tetragonal Sr2CuAl7 [P-4m2] was studied in DFT-r2SCAN, where its mean interband ε2 from 800 to 2500 nm equals 30.
Within DFT-r2SCAN, RuAgSn4 [I4/mcm] is found to have a mean interband ε2 from 800 to 2500 nm of 28.
Within DFT-r2SCAN, tetragonal Ba2CaLa [P4mm] is found to have a mean interband ε2 from 800 to 2500 nm of 34.
Within DFT-r2SCAN, monoclinic PtTi4S8 [C2/m] is found to have a mean interband ε2 from 800 to 2500 nm of 23.
Within DFT-r2SCAN, orthorhombic TiGeSi [Cmcm] is found to have a mean interband ε2 from 800 to 2500 nm of 27.
tetragonal V4ZnAl [P4/mmm] was studied in DFT-r2SCAN, where its mean interband ε2 from 800 to 2500 nm equals 35.
monoclinic Ca2Ir2P [C2/c] was studied in DFT-r2SCAN, where its mean interband ε2 from 800 to 2500 nm equals 22.
orthorhombic MgNiIn2 [Cmcm] was studied in DFT-r2SCAN, where its mean interband ε2 from 800 to 2500 nm equals 32.
tetragonal Pt3Cu12Au [P4/mmm] was studied in DFT-r2SCAN, where its mean interband ε2 from 800 to 2500 nm equals 34.
tetragonal SrIr4P3 [P4/mmm] was studied in DFT-r2SCAN, where its mean interband ε2 from 800 to 2500 nm equals 16.
Within DFT-r2SCAN, monoclinic Ta3Rh7 [C2/m] is found to have a mean interband ε2 from 800 to 2500 nm of 41.
Within DFT-r2SCAN, hexagonal Nb4SnGeC2 [P-6m2] is found to have a mean interband ε2 from 800 to 2500 nm of 42.
Within DFT-r2SCAN, hexagonal ScCr6Si6 [P6/mmm] is found to have a mean interband ε2 from 800 to 2500 nm of 35.
Within DFT-r2SCAN, Y3GeO2 [Immm] is found to have a mean interband ε2 from 800 to 2500 nm of 12.
Within DFT-r2SCAN, tetragonal LaPdBeN [P4/nmm] is found to have a mean interband ε2 from 800 to 2500 nm of 5.8.
tetragonal TbAg2Si2 [I4/mmm] was studied in DFT-r2SCAN, where its mean interband ε2 from 800 to 2500 nm equals 27.
Within DFT-r2SCAN, tetragonal Sc3Co2Pt [P4/mmm] is found to have a mean interband ε2 from 800 to 2500 nm of 18.
Within DFT-r2SCAN, SmIr3B2 [P6/mmm] is found to have a mean interband ε2 from 800 to 2500 nm of 29.
BiIrS2 [R-3m] was studied in DFT-r2SCAN, where its mean interband ε2 from 800 to 2500 nm equals 6.5.
tetragonal Pt5Au [P4/mmm] was studied in DFT-r2SCAN, where its mean interband ε2 from 800 to 2500 nm equals 61.
Within r2SCAN+rVV10, rhombohedral Ag4Bi3GeTe8 [R-3m] is found to have a mean interband ε2 from 800 to 2500 nm of 7.0.
Ce2PO2 [P-3m1] was studied in DFT-r2SCAN, where its mean interband ε2 from 800 to 2500 nm equals 1.9.
Within r2SCAN+rVV10, tetragonal SrZnSb2 [I4/mmm] is found to have a mean interband ε2 from 800 to 2500 nm of 8.4.
tetragonal ScHf3Cu2 [P4mm] was studied in DFT-r2SCAN, where its mean interband ε2 from 800 to 2500 nm equals 36.
SmCuP2 [I4/mmm] was studied in DFT-r2SCAN, where its mean interband ε2 from 800 to 2500 nm equals 15.
tetragonal Sc3Pt12Al [P4/mmm] was studied in DFT-r2SCAN, where its mean interband ε2 from 800 to 2500 nm equals 31.
Within DFT-r2SCAN, tetragonal Mg2Rh2IrZn5 [P4/mbm] is found to have a mean interband ε2 from 800 to 2500 nm of 23.
Within DFT-r2SCAN, Hf4AlC2O [P-6m2] is found to have a mean interband ε2 from 800 to 2500 nm of 25.
Within DFT-r2SCAN, hexagonal Ba3In2Al3 [P6_3/mmc] is found to have a mean interband ε2 from 800 to 2500 nm of 29.
orthorhombic Hf4Ir3Cu [Pmm2] was studied in DFT-r2SCAN, where its mean interband ε2 from 800 to 2500 nm equals 41.
Within r2SCAN+rVV10, LaY6Se8 [Fm-3m] is found to have a mean interband ε2 from 800 to 2500 nm of 5.4.
tetragonal V3Cr2Al [P4/mmm] was studied in DFT-r2SCAN, where its mean interband ε2 from 800 to 2500 nm equals 32.